First-principles data

CdS in F-43m, brittle cleavage parallel to the (111) crystallographic plane, interlayer spacing 2.54 Å at the cut, Cd termination on one face and S on the other
functional: r²SCAN
rigid-body separation energy E_sep at a crack opening of 1.4 Å: 1.431 J/m2
rigid-body separation energy E_sep at a crack opening of 1.9 Å: 1.757 J/m2
rigid-body separation energy E_sep at a crack opening of 2.6 Å: 2.004 J/m2
rigid-body separation energy E_sep at a crack opening of 3.6 Å: 2.166 J/m2

beta-Si3N4 in P6_3/m, Sc substitutional on Si (ScSi), charge 0, spin 1/2, about Cs symmetry, nucleus: Si with 4 N at 1.66 to 1.77 Å, 3.61 Å from the atom with the most spin, mean of 2 alike
functional: HSE06
local spin population from Voronoi analysis: 0.000 electrons
net p-electron spin within the atom's projector augmented-wave sphere: -0.001 electrons
d-projected spin magnetization within the atom's PAW sphere: 0.001 electrons

reaction Ir(cod)(Cp)* → Ir(Cp)* + cod* on Ir(211) precovered with 1.6 (Cp) per nm², 1.82 nm² cell, cod: 1,5-cyclooctadiene
functional: RPBE//rev-vdW-DF2
remark: an adsorbate's ring lies on the surface, and has nearly left its metal; the barrier may be far too high, as the path may not begin at the reactant's lowest pose; the path may rise further; only an estimate, as no saddle converged; the reactant is unbound in this method, so this means little
activation energy from the adsorbed reactant: 1.95 eV

hydroxylated α-cristobalite SiO2(101) (single silanols, 4.9 OH/nm²), C atom (in C12H31GaN3; bonded to 2 H, N and C; C-N 1.49 Å, C-C 1.51 Å; one of 2 alike) of reacted Ga(NEt2)3 (turned into C12H31GaN3 (with H from the slab, on O)), coverage = 0.61/nm2
functional: HSE06 ΔSCF on r²SCAN+rVV10 geometries
remark: not checked against measurements; other products may be lower
core-level C 1s binding-energy shift (relative to C bonded to 2 H, N and C in gaseous Ga(NEt2)3): 0.91 eV

ZnEt2 adsorbed on hydroxylated α-Al2O3(0001), with 5.1 terminal OH and 5.1 bridging OH per nm², molecular adsorption, coverage 0.73 nm⁻²
functional: r²SCAN+rVV10
min. d(Zn–O), adsorbate Zn to surface O: 2.32 Å
maximum change in Zn–C bond length upon adsorption: 0.025 Å

Ta2C in P-3m1, Y on Ta's site, rich limits set by the pure elements or spontaneous vacancies, ignoring other compounds
functional: r²SCAN
remark: not checked against measurements
heat of solution of bulk yttrium at the Ta-rich limit: 2.00 eV
heat of solution of bulk yttrium at the C-rich limit: 0.90 eV

RhSi in Pnma, P_i diffusion, kick-out ground state P_Si, highest-energy saddle point along [010], nearest neighbours of P: 6 Rh, 4 Si, Si host atoms displaced from lattice positions
functional: r²SCAN
remark: rough, from a coarse k-mesh
trace of the relaxation volume tensor: 16.1 Å^3

the reaction MoOI3* → MoOI2* + I* on Si-terminated Mo5Si3(110)
functional: harmonic transition-state theory on r²SCAN+rVV10//rev-vdW-DF2
remark: the same calculation in rev-vdW-DF2 missed its lab check on barriers; the barrier may be too low, as DFT didn't follow the whole path
log₁₀ of the forward rate constant k_f (s⁻¹) at 200 °C: 9.7
log₁₀ of the forward rate constant k_f (s⁻¹) at 300 °C: 10.2
log₁₀ of the forward rate constant k_f (s⁻¹) at 400 °C: 10.6
300 °C reverse rate constant per site at unit coverages, log10(k/s⁻¹): 0.6